Computed values

Formula  Symmetry  Functional  Result
Ga7AlP8  F-43m  r2SCAN  mean electron effective mass 0.36 electron masses
Cs2Al2O(OH)6  Aea2, orthorhombic  r2SCAN  energy above hull 0.0 meV/atom; cohesive energy 4.40 eV/atom; density 3.31 g/cm³